DFT results

a-SiO<sub>2</sub> (4.1 OH/nm²), surface O atom (bonded to H and Si, and to Al of the adsorbate; donating an H bond to O; 0.5 Å below the adsorbate-free surface's top heavy atom) beside the adsorbed product of the step O-H* + AlCl3 → O-AlCl2* + HCl, adsorption density 0.69 nm⁻² / r2SCAN on r2SCAN+rVV10 geometries (remark: one small patch, and a learned potential made the glass; the surface is metastable, as it has a lower form; the product may have lower forms) / initial-state Bader charge of O (no core hole): -1.58 e / q<sub>Bader</sub>(O) with the core hole (hole charge included): -0.92 e
hydroxylated α-Al2O3(0001), with 15.3 bridging OH per nm², surface O atom (bonded to H and 2 Al, and to Mg of the adsorbate; 0.1 Å above the adsorbate-free surface's top heavy atom; one of 2 alike) beside the adsorbed product of the step O-H* + MgCp2 → O-Mg(C5H5)* + CpH, coverage 0.73 per nm² / r2SCAN on r2SCAN+rVV10 geometries (remark: the product may have lower forms) / initial-state Bader charge of O (no core hole): -1.51 e / q<sub>Bader</sub>(O) with the core hole (hole charge included): -0.93 e